Computed values

Compound & Case & Method & Average Bader charge of Ca [e] & Average Bader charge of Hf [e] & Average Bader charge of Zr [e] & Average Bader charge of O [e] \\
\hline
polar orthorhombic (Pca21) Hf0.5Zr0.5O2 with Ca on 6.25% of the cation sites and compensating vacancies on 3.12% of the O sites & (001) film at 0% biaxial strain, one quasi-random Hf15Zr15Ca2O62 cell & r2SCAN+rVV10 & 1.58 & 2.72 & 2.68 & -1.36 \\
Hf0.5Zr0.5O2 with the monoclinic P21/c structure, Ca acceptors on 3.12% of the cation sublattice, O-site vacancies (1.56%) providing charge compensation & coherent with the (001) plane of the polar phase at 0% biaxial strain, in its own most stable orientation, one SQS supercell (Zr16Hf15CaO63) & r2SCAN+rVV10 & 1.57 & 2.72 & 2.68 & -1.35 \\